First-principles data

We ran LC-ωPBE-D3(BJ)/SMD//B3LYP-D4 on the hydrolysis of the Si-Si bond in SiH₂(SiH₃)-SiH₃ (a cluster model of silicon) in aqueous solution (neat H₂O, direct path not via an adduct, 6 added explicit H₂O) (remark: this method missed its lab check; the change with temperature is unreliable) and found that its log10 of the Eyring rate per bond in s⁻¹ (80 °C, in pure water) is -7.0 and its log10 of the Eyring rate per bond in s⁻¹ (160 °C, in pure water) is -4.9.